First-principles data

Q: What does GGA-PBE give for the (110) facet of purple plague (Al2Au) [Fm-3m, No. 225] (d_slab = 8.6 Å)?
A: The surface energy is 1.16 J/m2.

Experimentally, Fe (Im-3m) has an ordered moment of 2.18 μB (for Fe, spin moment, 3d plus 4s, neutron diffraction).
Task: estimate the BLYP result for bcc Fe [Im-3m, No. 229].
Answer: density of states within about 0.2 eV of the Fermi level 1.078 states/eV per atom, mean Fermi velocity 3.537 10⁵ m/s, spin polarisation near the Fermi level 8.32 % and largest spin moment on one atom 2.375 μB

Q: What does PBE+rVV10L give for molybdomenite (O3PbSe)?
A: The hole mass (harmonic mean over directions) is 2.012 m_e.

Task: estimate the CHGNet 0.3.0 (machine-learned potential) result for AlCo [P-6m2, No. 187].
Answer: volume 12.4 Å³/atom

Q: What does GGA-PBE give for GeN2Zn [R3m, No. 160] (-0.8% biaxial strain in the (0001) plane, indexed on the ordered cell)?
A: The calculated gap between filled and empty levels is 0.000 eV.

Task: estimate the GGA-PBEsol result for a sheet of Sn4S4Te3Se [P3m1] (2 layers) (remark: doubtful).
Answer: work function 4.91 eV

Task: estimate the HSEsol result for ordered PbSe0.2Te0.8 [R-3m, No. 166].
Answer: calculated smallest direct gap 0.936 eV

Q: What does PW91 give for As2CoKMn [I-4m2, No. 119] (remark: doubtful)?
A: The calculated band gap is 0.00 eV.

Task: estimate the DFT-LDA result for a neutral tungsten vacancy defect in NbS2Se2W [P-6m2, No. 187] (supercell size: 24 atoms, reference: pure elements) (remark: doubtful: it includes the strain energy of another functional's geometry).
Answer: formation energy 4.57 eV

Task: estimate the GGA-PBE result for CrFe2NiTi4 [R3m, No. 160].
Answer: lattice constant a 4.227 Å and lattice constant c 20.57 Å

When MoTe2 (P63/mmc) is measured, the ionisation energy is 4.9 eV ((0001) face, photoemission).
Q: What does r²SCAN+rVV10 give for an atomically thin sheet of 2H-MoTe2 (2 monolayers)?
A: The ionization potential is 5.01 eV.

Task: estimate the GGA-PBE result for a sheet of TaS2 (remark: doubtful).
Answer: density of states within about 0.4 eV of the Fermi level 0.601 states/eV per atom